compound; space group; system; method; result; expt.
Fe3CoNi2; C2/m; +3% biaxial strain in the (001) plane, other dimensions held; PBE; "average nearest-neighbor distance ⟨dNN⟩ 2.508 Å; shortest Ni nearest-neighbour distance 2.507 Å; distance from nickel to the furthest atom in its first coordination sphere 2.608 Å"; -
WMoN2; P3m1; -; r2SCAN; mean atomic volume 10 Å³ per atom; -
dizirconium silicide (Zr2Si); R-3m, no. 166; -; PBE; "stiffness matrix element C13 77.95 GPa; stiffness matrix element C33 141.3 GPa; stiffness matrix element C44 70.08 GPa"; -
Mo2W3Ta; Cm, no. 8; -3% uniaxial strain along [010]; EAM (force field); mean atomic volume 16 Å³ per atom; -
Au3Cd2; C2/m; -0.5% uniaxial strain along [010]; PBEsol; "distance from cadmium to the furthest atom in its first coordination sphere 3.025 Å; average transverse strain 0.244 %"; -
CaCsIBr2; P4/mmm, no. 123; -; PBEsol; harmonic average of the effective mass of holes over crystal directions 1.161 m₀; -
Ge3SiO8; Immm, no. 71; -; rigid-ion Morse (force field); mean atomic volume 9 Å³ per atom; -
dirubidium telluride (Rb2Te); P6_3/mmc, no. 194; at 4.5 GPa; LDA; "unit cell dimension a 5.646 Å; unit-cell edge length c 6.996 Å; density ρ 5.134 g cm⁻³; average nearest-neighbor distance ⟨dNN⟩ 3.339 Å; shortest Te nearest-neighbour distance 3.260 Å; distance from tellurium to the furthest atom in its first coordination sphere 3.699 Å"; Rb2Te (phase not stated) at ambient pressure: density 3.62 g/cm³ (pycnometric)